{"compound": "corundum (Al₂O₃)", "system": "Zn-H pair (Zn_Al–Hᵢ), net spin 0 μB at charge 0 and 1 μB at charge -1, in a metastable form at charge -1", "method": "HISS", "remark": "one charge is never the lowest (negative U); one vibration describes it poorly; such values missed their lab check", "SHR in charge state 0, from the geometry of charge state -1": 42, "effective phonon energy ħΩ in charge state 0, along the 0/-1 configuration coordinate [meV]": 121, "effective phonon energy ħΩ in charge state -1, along the 0/-1 configuration coordinate [meV]": 61}
{"compound": "alpha-quartz O₂Si", "space_group": "P3₂21, No. 154", "system": "Sn-vacancy pair (Sn_Si–V_Si), net spin 0 μB at charge 0 and 1 μB at charge -1", "method": "r²SCAN", "remark": "a lower electronic state was found; the same atoms are lower as another defect; one vibration describes it poorly; such values missed their lab check", "SHR in charge state 0, from the geometry of charge state -1": 34, "effective phonon energy ħΩ in charge state 0, along the 0/-1 configuration coordinate [meV]": 45, "SHR in charge state -1, from the geometry of charge state 0": 110, "effective phonon energy ħΩ in charge state -1, along the 0/-1 configuration coordinate [meV]": 25}